Calculated properties

Compound, Symmetry, Case, Functional, Remark, Result
Ru(CH2CHCHCH)(PhEt) adsorbed on Ru(10-11), -, PhEt: ethylbenzene, r²SCAN+rVV10//rev-vdW-DF2, the same calculation in rev-vdW-DF2 missed its lab check, formation energy w.r.t. Ru(s) + CH₄(g) + H₂(g) 9.61 eV
Ru in place of one Rh atom in the top plane of the Rh(110) surface, -, -, r²SCAN+rVV10 on rescaled rev-vdW-DF2 geometries, the same calculation in rev-vdW-DF2 missed its lab check on pure metals, Ru-for-Rh substitution energy vs. solid ruthenium and rhodium 0.40 eV; energy of the impurity at this site relative to the same kind of site 5.2 Å deep (negative means more stable here) 0.36 eV
HfZrO₄ (hafnium zirconate), Pc, "substitutional W impurity at the Hf site, N↑ − N↓ equivalent to 0 μB at q = +2 and 1 μB at q = +1", HSE06, the host also self-traps holes; such energies were too low in their lab check, vertical emission energy for radiative hole capture at charge state +1 2.10 eV; Franck-Condon photoionization energy for hole release from charge +2 4.03 eV
amorphous HfO₂ film surface with an areal OH density of 6.7/nm², -, "reaction [C5H7O2]* + Hf(OtBu)4 → OtBu* + [C5H7O2]Hf(OtBu)3* (Hf(OtBu)4 = tetrakis(tert-butoxo)hafnium) at a full inhibitor layer of acetylacetone (enol) (bound by Hacac + OH* → C5H7O2* + H2O; 3.3 per nm²), less one molecule per cell,, 1.19 nm² supercell", rev-vdW-DF2//r²SCAN+rVV10, not checked against measurements; an unconfirmed saddle; crowded by its periodic images; one patch of a glass that a learned potential made, activation energy from the adsorbed state 1.93 eV
O₃ adsorbed on the α-cristobalite SiO₂ (101) surface with 2.4 OSiMe3 nm⁻² and 2.4 OH nm⁻², -, "adsorbed without dissociation, 0.61/nm²", HSE06-D3//r²SCAN+rVV10, "not checked against measurements; one of several forms of this termination; at best metastable, as a reacted form is lower in r2SCAN+rVV10", "energy of adsorption, negative when adsorption is favorable -0.27 eV"
gaseous AsHCl2, -, name: dichloroarsine, PBE0-D3(BJ)//ωB97X-D3(BJ), -, ionisation energy (vertical) 10.24 eV
H-terminated Ge(111) (one H per top Ge atom) with 4.8 H per nm² replaced by I, -, 1.25 nm² surface cell, rev-vdW-DF2//r²SCAN+rVV10, r2SCAN+rVV10 missed its lab check on level shifts, "shift of the vacuum level from the unmodified surface, relative to the potential deep in the slab 0.67 eV"
"Ir(111), with a quarter layer of O in fcc hollows (2×2)", -, "N atom (in C6H19N3Si; bonded to 2 C and Si) of reacted SiH(NMe2)3 (rearranged), coverage 0.98 per nm²", PBEsol ΔSCF on r²SCAN+rVV10 geometries, "its lab check passed, but had no case like this; other products may be lower; the hole is probably overscreened in this small cell", N 1s XPS peak position on a Fermi-referenced binding-energy scale calibrated with one measured line 399.54 eV
"Gd-doped m-HfO₂ (P21/c), 6.25 cat% Gd, with 1.56% compensating O vacancies", -, "+3% biaxial strain relative to the polar phase's (111) plane, lowest-energy orientation for this phase, one Hf₃₀Gd₂O₆₃ SQS cell", r²SCAN+rVV10, -, effective coordination of Gd atoms 6.7; mean bond length at Gd sites 2.293 Å; effective coordination of Hf atoms 6.6; mean bond length at Hf sites 2.124 Å; effective coordination of O atoms 3.3; mean bond length at O sites 2.129 Å
VSi₂ (vanadium disilicide), P6₂22, complex of one Si atom on an V site and one V vacancy, r2SCAN, this method missed its lab check on diffusion in compounds; uses lower magnetic states in which it wasn't relaxed, "effective energy of formation of the defect at 300 °C, stoichiometric crystal 5.23 eV"
Si(100)-(2×1):H with H–Si–Si–H dimers, -, "C atom (in C10H24MoN3; bonded to 3 H and N; one of 2 alike) of the adsorbed product of the step Si-H* + Mo(NtBu)2(NMe2)2 → Si-Mo(NtBu)2(NMe2)* + HNMe2, adsorbed at an areal density of 0.85/nm²", r²SCAN ΔSCF on r²SCAN+rVV10 geometries, "its lab check passed, but had no case like this; the product may have lower forms", C 1s XPS binding energy referred to the vacuum level of the surface before adsorption and calibrated to a single measured peak 290.64 eV
gas-phase reaction Mo(MeCp)(CO)2(NO) + Si(OH)(NH2)3 → Mo(OSi(NH2)3)(CO)2(NO) + MeCpH, -, second reactant: a molecular model of a silanol on nitride; surface modeled: silicon nitride; MeCpH: 1-methylcyclopentadiene, ωB97M-V//ωB97X-D3(BJ), "not checked against measurements; the new group bends back onto the metal, which a surface may not allow", enthalpy change of the reaction at 298 K 85.1 kJ/mol; reaction Gibbs energy ΔrG at 100 °C and 1 bar 86.8 kJ/mol; reaction Gibbs energy ΔrG at 200 °C and 1 bar 87.9 kJ/mol; reaction Gibbs energy ΔrG at 300 °C and 1 bar 89.2 kJ/mol; reaction Gibbs energy ΔrG at 400 °C and 1 bar 90.7 kJ/mol
monoclinic (P21/c) ZrO2 with Y on 6.25% of the cation sites and Nb on 6.25% of the cation sites, -, "clamped to the polar phase's (001) plane at 0% biaxial strain, in its own lowest orientation, one quasi-random Zr28Y2Nb2O64 cell", LDA, not checked against measurements, "pseudocubic lattice parameter, shortest axis 5.023 Å; bpc (apc ≤ bpc ≤ cpc) 5.217 Å; longest pseudocubic axis 5.236 Å"
bond scission in SiI₂N(CH₃)₂* yielding SiIN(CH₃)₂* + I* on hexagonal MoSi₂(101̄1) terminated by Si atoms, -, -, RPBE//rev-vdW-DF2, not checked against measurements; the surface itself rearranges, reaction energy at infinite separation of the adsorbed species -0.82 eV
gaseous Si(OH)2(OMe)2, -, name: dihydroxydimethoxysilane, PBE0-D3(BJ)//ωB97X-D3(BJ), not checked against measurements, ionisation energy (vertical) 10.24 eV; adiabatic ionization potential 9.52 eV
the aqueous cleavage of the Ga-N bond of Ga(OH)2(H2O)-NHGa(OH)2(H2O) (a cluster model of GaN) by H3PO4, -, "3 further explicit waters, etchant at 1 mol/L, a path on which the metal first binds the new group", LC-ωPBE-D3(BJ)/SMD//B3LYP-D4, "this method missed its lab check; no saddle was found, so a constrained structure stands in for it; includes the metal's uptake of water; the metal may hold too few waters; forms with a further bridge, which can be much lower, were left out", Gibbs free energy of the first transition state (Ga-O bond formation) relative to the separated reactants at 25 °C -10.0 kJ/mol